With r2SCAN with HSE06's shift, we obtain for glassy Si₂₈.₁Ba₅.₆Al₃.₈O₅₂.₅N₁₀ (remark: a learned potential made the glass) a theoretical Tauc optical gap of 5.69 eV and a refractive index at 633 nm of 1.623.

Calculations on amorphous B54Si31Na15 oxide with r2SCAN with HSE06's shift (remark: a learned potential made the glass) yield a theoretical Tauc optical gap of 7.41 eV and a refractive index at 633 nm of 1.477.

With r2SCAN+rVV10, we obtain for glassy Bi-Ta-O (cation ratio Bi:Ta = 50:50) (remark: a learned potential made the glass) a Young's modulus of 66.5 GPa, an average cation coordination number of 5.68, an average distance between bonded atoms of 2.151 Å and a formation energy of -2.34 eV per atom.

Calculations on glassy Si-La-Al-O (cation ratio Si:La:Al = 56:32:12) with r2SCAN with HSE06's shift (remark: a learned potential made the glass) yield a refractive index at 633 nm of 1.720.

Calculations on glassy Zr-Ta-Hf-O (cation ratio Zr:Ta:Hf = 71:23:6) with r2SCAN with HSE06's shift (remark: a learned potential made the glass) yield a theoretical Tauc optical gap of 4.96 eV and a refractive index at 633 nm of 2.169.

With r2SCAN, we obtain for amorphous In71Zn15Mg14 oxide (remark: a learned potential made the glass) a static dielectric constant ε0 of 15.4.

Calculations on glassy Si₃₆.₃B₃.₂O₂₇.₃N₃₃.₃ with r2SCAN+rVV10 (remark: a learned potential made the glass) yield a density ρ of 2.641 g/cm³, a Young's modulus of 153 GPa, an average cation coordination number of 3.91, an average distance between bonded atoms of 1.680 Å and a formation energy of -1.78 eV per atom.

Calculations on glassy Hf-doped Ta₂O₅ (8 cation % Hf) with r2SCAN with HSE06's shift (remark: a learned potential made the glass) yield a theoretical Tauc optical gap of 4.74 eV and a refractive index at 633 nm of 2.090.

Calculations on glassy Ta-Zn-O (cation ratio Ta:Zn = 60:40) with r2SCAN (remark: a learned potential made the glass) yield a static dielectric constant ε0 of 18.4.